First-principles data

crystal & symmetry & case & theory & LDA energy relative to the lower-energy structure reported for its trial [meV per atom] \\
\hline
MnNaF4 & C2/m & compare: structure & LDA against the same structure & 24 \\